Simulation summary

- Ir-Cu-Al compound IrCuAl2 (space group Cmme), Sb at the Ir position (Sb_Ir), 1/8 substitution: DFT-PBEsol (remark: doubtful: two programs disagree under PBEsol) substitution energy 5.98 eV
- InGa4PSb4 (space group R3m), neutral Ga interstitial, 30-atom cell: DFT-PBEsol (remark: doubtful: it relaxed to a cell whose proportions differ from the given one's by over 8%) density of states within about 0.4 eV of the Fermi level 0.179 states/eV per atom
- ScAu2Si (space group Cmcm), (001) surface, 13.9 Å film: DFT-r2SCAN density of states within about 0.2 eV of the Fermi level 0.446 states/eV per atom
- lead cadmium selenide (Pb5CdSe6) (space group C2/m), (010) surface, 12.8 Å thick: DFT-PBEsol ionization potential 4.62 eV
- Y-Pd-Al compound YPdAl5 (space group P4/mmm): DFT-r2SCAN density of states within about 0.4 eV of the Fermi level 0.283 states/eV per atom
- Bi1 O4 Te1 (space group P1), Pb at the Bi position (Pb_Bi) (site 3 of 3), 1/8 substitution: r2SCAN+rVV10 substitution energy 1.37 eV
- Ag-Al compound AgAl8 (space group I4/mmm), (100) surface, 12.8 Å thick: DFT-PBEsol work function 4.19 eV
- barium palladium copper phosphide (Ba2Pd6CuP) (space group R-3m), (10-10) surface, 7.8 Å thick: DFT-PBEsol work function 3.72 eV
- In2TaNbO8 (space group C2): MACE-MPA-0 (machine-learned potential) shear modulus (Hill average) 61.35 GPa, Young's modulus (Hill average) 162.4 GPa, highest zone-centre vibration of the computed cell 800.5 cm⁻¹, energy of mixing from InTaO4 and InNbO4 in the C2 structure 1.880 meV/atom, Poisson's ratio (Hill average) 0.324, longitudinal speed of sound in a polycrystal 5.827 km/s
- Fe-Co-Ni compound Fe5CoNi4 (space group P4/mmm), Li at the Ni position (Li_Ni) (site 2 of 2), doped with 12.5% lithium: DFT-r2SCAN density of states within about 0.4 eV of the Fermi level 0.659 states/eV per atom, spin polarisation near the Fermi level -60.52 %, net spin moment of the cell 35.74 μB, largest spin moment on one atom 2.863 μB
- Sr2PbB3P3O15 (space group C2): TM (remark: doubtful: it includes the strain energy of another functional's geometry) formation energy -2.56 eV/atom
- indium bismuthide (space group Pmmn): DFT (LDA) density of states within about 0.2 eV of the Fermi level 0.477 states/eV per atom, mean Fermi velocity 10.02 10⁵ m/s
- niobium tungsten palladium silicide (NbWPd2Si2) (space group P2_1/m), (010) surface, 5.5 Å thick: r2SCAN+SOC (remark: doubtful: it includes the strain energy of another functional's geometry) surface energy 2.32 J/m2
- Sc-Rh-Ni-Zn compound ScRhNiZn (space group F-43m), neutral Zn-on-Sc antisite (Zn_Sc), 32-atom simulation cell, with respect to the elemental phases: DFT-r2SCAN formation energy 0.88 eV
- ordered InSe0.5S0.5 (space group Imm2): rVV10 shear modulus (Hill average) 13.70 GPa, Young's modulus (Hill average) 35.52 GPa, Poisson's ratio (Hill average) 0.296
- Ga2Al3N5 (space group Imm2), Ge substituting for Ga, 1 in 10: DFT-r2SCAN substitution energy 2.87 eV
- Co2 Ga2 Ir1 Mn2 Ni1 (space group P-4m2), Fe at the Ni position (Fe_Ni), 1/4 substitution: DFT-r2SCAN (remark: doubtful) substitution energy 1.15 eV
- cesium scandium cobalt bromide (Cs2ScCoBr6) (space group P-3m1), neutral Br vacancy defect (Vac_Br), 30-atom simulation cell, with respect to the elemental phases: SevenNet-0 (machine-learned potential) formation energy 2.74 eV
- (010) double perovskite LiLa2SbO6 surface, 11.5 Å thick: MACE-MPA-0 (machine-learned potential) surface energy 1.05 J/m2
- Zr-Nb-Ru compound ZrNbRu2 (space group P4/mmm), neutral Ru-on-Zr antisite (Ru_Zr), 32-atom simulation cell, with respect to the elemental phases: r2SCAN+SOC (remark: doubtful: it includes the strain energy of another functional's geometry) formation energy 0.82 eV
- Sr-Pd-Ga compound SrPd2Ga (space group P6_3/mmc), (10-10) surface, 3.8 Å thick: DFT-PBEsol work function 2.99 eV
- Ag-Zn compound AgZn4 (space group I4/m), (110) surface, 8.7 Å thick: DFT-r2SCAN surface energy 1.05 J/m2
- potassium chromium oxide (K3CrO8) (space group I-42m), neutral K vacancy defect (Vac_K) (8-fold site), supercell size: 24 atoms: DFT-HSE06 calculated widest gap near the Fermi level 2.776 eV, calculated gap between filled and empty levels 0.055 eV, net spin moment of the cell 1 μB, largest spin moment on one atom 1.508 μB
- stannite copper cadmium tin selenide (space group I-42m), Nb at the Cu position (Nb_Cu), 1/8 substitution: r2SCANh (remark: doubtful: the moment doesn't fit the electron count, so bands are partly filled on this k-mesh) calculated gap between filled and empty levels 0.000 eV, net spin moment of the cell 0.750 μB, largest spin moment on one atom 0.915 μB
- Pd-Au-In compound Pd3AuIn (space group Cmcm), (100) surface, 4.6 Å thick: DFT-PBEsol calculated band gap 0.00 eV
- barium calcium bismuth oxide (Ba2CaBiO6) (space group R-3), neutral Ba vacancy defect (Vac_Ba), 30-atom simulation cell, with respect to the elemental phases: DFT-PBEsol formation energy 9.63 eV
- Pd-Au compound Pd4Au5 (space group Immm), (010) surface, 8.5 Å thick: r2SCAN+SOC (remark: doubtful: it includes the strain energy of another functional's geometry) surface energy 1.61 J/m2
- Ta-V-Fe compound TaVFe (space group P4/nbm): HSE12 volume 14.1 Å³/atom
- As3 Ca2 P1 Pd4 (space group P-4m2), neutral B in an interstitial position (B_i), supercell size: 40 atoms: DFT-r2SCAN density of states within about 0.4 eV of the Fermi level 0.360 states/eV per atom
- 1T-hafnium diselenide, 2D form, 2-layer slab: PBE0@PBE ionization potential 6.36 eV
- (010) ordered Cd0.5Hg0.5Se surface (space group Cm), 8.7 Å thick: DFT-HSE06 mean distance to the nearest neighbour 2.601 Å, distance between the film's outermost nuclei 7.022 Å, shortest distance between two atoms 2.589 Å
- Ta-Pd compound TaPd (space group P4/mmm), (110) surface, 7.9 Å thick: DFT-HSE06 calculated band gap 0.00 eV